First-principles data

compound & symmetry & system & method & m_Cr, lowest-energy state [μ_B] \\
\hline
hexagonal molybdenum phosphide MoP & No. 187 & vacancy-mediated chromium diffusion, Mo-site substitutional–vacancy pair, vacancy also on the Mo site & RPBE on r2SCAN geometries & 0 \\